Calculated properties

1. Mg3CdTe4 (P-43m), Ti on Cd's site, an ordered alloy, with the pure elements as reservoirs: r²SCAN+rVV10 with HSE06 band edges (remark: not checked against measurements) defect formation energy E^f for a mid-gap Fermi level 0.34 eV, q minimizing the formation energy E_f(q) at EF = Eg/2 above the VBM 0.00 e
2. galena (PbS), gallium on the lead site, μi = μi(pure element) for every species: rev-vdW-DF2 with HSE06 band edges (remark: not checked against measurements) defect formation energy E^f for a mid-gap Fermi level 0.60 eV, q minimizing the formation energy E_f(q) at EF = Eg/2 above the VBM 1 e
3. HfZrO4 (P-1), interstitial Cr, an ordered alloy, with the pure elements as reservoirs: HSE06 (remark: a lower state may be missing; a hybrid suits this metal reservoir poorly; not checked against measurements) defect formation energy E^f for a mid-gap Fermi level 0.65 eV, q minimizing the formation energy E_f(q) at EF = Eg/2 above the VBM 2 e, energy of formation for net charge +4 with the electron chemical potential at the VBM -7.62 eV, energy of formation for net charge +3 with the electron chemical potential at the VBM -6.95 eV, energy of formation for net charge +2 with the electron chemical potential at the VBM -4.80 eV, energy of formation for net charge +1 with the electron chemical potential at the VBM -1.06 eV
4. cubic ordered In0.25Al0.75As (P-43m), fluorine on the arsenic site, ordered alloy, elemental reference states for all atomic chemical potentials: HSE06 (remark: not checked against measurements) defect formation energy E^f for a mid-gap Fermi level -1.43 eV, q minimizing the formation energy E_f(q) at EF = Eg/2 above the VBM 0.00 e, energy of formation for net charge +2 with the electron chemical potential at the VBM -2.72 eV, energy of formation for net charge 0 with the electron chemical potential at the VBM -1.43 eV, energy of formation for net charge -2 with the electron chemical potential at the VBM 2.51 eV
5. CuAu-ordered Ga0.5Al0.5As (P-4m2), cerium on the aluminum site, ordered alloy, elemental reference states for all atomic chemical potentials: rev-vdW-DF2 with HSE06 band edges (remark: not checked against measurements) defect formation energy E^f for a mid-gap Fermi level 1.29 eV, q minimizing the formation energy E_f(q) at EF = Eg/2 above the VBM 0.00 e
6. zinc-blende CdTe (F-43m), beryllium on the cadmium site, μi = μi(pure element) for every species: HSE06 (remark: not checked against measurements) defect formation energy E^f for a mid-gap Fermi level 0.43 eV, q minimizing the formation energy E_f(q) at EF = Eg/2 above the VBM 0.00 e, energy of formation for net charge 0 with the electron chemical potential at the VBM 0.43 eV
7. zinc-blende GaSb (F-43m), Re on Ga's site, with the pure elements as reservoirs: rev-vdW-DF2 with HSE06 band edges (remark: an unsure finite-size correction; not checked against measurements) defect formation energy E^f for a mid-gap Fermi level 3.38 eV, q minimizing the formation energy E_f(q) at EF = Eg/2 above the VBM 0.00 e
8. argutite (GeO2), iridium on the germanium site, μi = μi(pure element) for every species: r²SCAN with HSE06 band edges (remark: not checked against measurements) defect formation energy E^f for a mid-gap Fermi level 3.29 eV, q minimizing the formation energy E_f(q) at EF = Eg/2 above the VBM 0.00 e
9. zircon-type HfSiO4, potassium on the silicon site, μi = μi(pure element) for every species: HSE06 (remark: not checked against measurements) defect formation energy E^f for a mid-gap Fermi level 11.12 eV, q minimizing the formation energy E_f(q) at EF = Eg/2 above the VBM -3 e, energy of formation for net charge +3 with the electron chemical potential at the VBM 8.29 eV, energy of formation for net charge +2 with the electron chemical potential at the VBM 9.18 eV, energy of formation for net charge +1 with the electron chemical potential at the VBM 10.52 eV, energy of formation for net charge 0 with the electron chemical potential at the VBM 12.93 eV
10. Al2SbAs (P-4m2), N on Sb's site, an ordered alloy, with the pure elements as reservoirs: HSE06 (remark: not checked against measurements) defect formation energy E^f for a mid-gap Fermi level 0.00 eV, q minimizing the formation energy E_f(q) at EF = Eg/2 above the VBM 0.00 e, energy of formation for net charge 0 with the electron chemical potential at the VBM 0.00 eV
11. zinc-blende BP, silver interstitial, μi = μi(pure element) for every species: HSE06 (remark: a lower state may be missing; not checked against measurements) defect formation energy E^f for a mid-gap Fermi level 7.99 eV, q minimizing the formation energy E_f(q) at EF = Eg/2 above the VBM 1 e, energy of formation for net charge +1 with the electron chemical potential at the VBM 7.01 eV
12. cubic ordered Ga0.25Al0.75P (P-43m), niobium on the aluminum site, ordered alloy, elemental reference states for all atomic chemical potentials: rev-vdW-DF2 with HSE06 band edges (remark: not checked against measurements) defect formation energy E^f for a mid-gap Fermi level 2.51 eV, q minimizing the formation energy E_f(q) at EF = Eg/2 above the VBM 1 e
13. Ga7AlAs8 (F-43m), Er on Ga's site, an ordered alloy, on the 24g site with 4 As neighbours at a mean 2.46 Å, with the pure elements as reservoirs: rev-vdW-DF2 with HSE06 band edges (remark: the guest's 4f shell is frozen; not checked against measurements) defect formation energy E^f for a mid-gap Fermi level -0.07 eV, q minimizing the formation energy E_f(q) at EF = Eg/2 above the VBM 0.00 e
14. tetragonal ordered Mg0.5Zn0.5Se (P-4m2), vanadium on the magnesium site, ordered alloy, elemental reference states for all atomic chemical potentials: HSE06 (remark: a hybrid suits this metal reservoir poorly; not checked against measurements) defect formation energy E^f for a mid-gap Fermi level 0.84 eV, q minimizing the formation energy E_f(q) at EF = Eg/2 above the VBM 1 e, energy of formation for net charge +1 with the electron chemical potential at the VBM -0.63 eV, energy of formation for net charge 0 with the electron chemical potential at the VBM 0.97 eV
15. luzonite Ga0.75Al0.25As (P-43m), argon interstitial, ordered alloy, elemental reference states for all atomic chemical potentials: rev-vdW-DF2 with HSE06 band edges (remark: a lower state may be missing; not checked against measurements) defect formation energy E^f for a mid-gap Fermi level 4.35 eV, q minimizing the formation energy E_f(q) at EF = Eg/2 above the VBM 0.00 e
16. ZrSiO4 (I41/amd), Pd on Si's site, in the growth that favours it most, with chemical potentials relative to the elements of -0.08 eV for Pd and -7.11 eV for Si: r²SCAN with HSE06 band edges (remark: not converged with the cell's size; not checked against measurements) defect formation energy E^f for a mid-gap Fermi level 3.40 eV